Cu2CdSnSe4 in C2 by rev-vdW-DF2 -> ⟨d⟩ from the Se site to its 4 NNs 2.710 Å